## Ag2TiN2 (P-3m1)
PET-MAD-S 1.6 (machine-learned potential) results
B0: 150 GPa

## scandium oxyorthosilicate (Pnma, orthorhombic)
MACE-MPA-0 (machine-learned potential) results
B0: 123 GPa

## Co2Pd2Pt3 (Imm2, orthorhombic)
PET-OMat-S (machine-learned potential) results
B0: 184 GPa

## Nb3WMo4 (P4/mmm)
PBEsol results
B0: 248 GPa

## PtNiAl2 (Pm-3m, cubic)
PET-OMat-S (machine-learned potential) results
B0: 170 GPa

## AgZn2GaSe4 (Pm, monoclinic)
PBEsol results
B0: 60 GPa

## Hf2NbMn3 (R-3m, rhombohedral)
MACE-MPA-0 (machine-learned potential) results
B0: 171 GPa

## BaSrZr2O6 (Pmm2, orthorhombic)
SevenNet-l3i5+D3(BJ) (machine-learned potential) results
B0: 147 GPa

## cesium hexafluorouranate(V) (R-3, rhombohedral)
r²SCAN results
remark: doubtful
B0: 14 GPa

## La2AgAuIn4 (Amm2, orthorhombic)
PET-OMat-S (machine-learned potential) results
B0: 60 GPa

## BaPdPt2O6 (Cmmm, orthorhombic)
MACE-MPA-0 (machine-learned potential) results
B0: 138 GPa

## C18H8Se4 (P21/c, monoclinic)
rVV10 results
B0: 14 GPa

## FeSbP (Pmn21, orthorhombic)
PBEsol results
B0: 149 GPa

## CaPdGa (P21/c, monoclinic)
MACE-MPA-0 (machine-learned potential) results
B0: 47 GPa

## Fe7Pt2Co5 (P4/mmm, tetragonal)
PET-OMat-S (machine-learned potential) results
B0: 186 GPa

## TaNi5Al4 (P4/mmm, tetragonal)
MACE-MPA-0 (machine-learned potential) results
B0: 176 GPa

## ScMnPb (P4/nmm)
SevenNet-l3i5 (machine-learned potential) results
B0: 64 GPa

## Rh3Ni (R-3m, rhombohedral)
MACE-MPA-0 (machine-learned potential) results
B0: 257 GPa

## GdO2 (C2/m, monoclinic)
SevenNet-l3i5 (machine-learned potential) results
B0: 124 GPa

## Cu8Al (I4/mmm, tetragonal)
MACE-MPA-0 (machine-learned potential) results
B0: 129 GPa

## HgSnGePAs (Pm)
PET-MAD-S 1.6 (machine-learned potential) results
B0: 43 GPa

## CsCrTe2 (R3m, rhombohedral)
MACE-MPA-0 (machine-learned potential) results
B0: 31 GPa

## Rb2MgCaF6 (Fm-3m, cubic)
PET-MAD-S 1.6 (machine-learned potential) results
B0: 64 GPa

## Al7NP6 (R3m, rhombohedral)
MACE-MPA-0 (machine-learned potential) results
B0: 98 GPa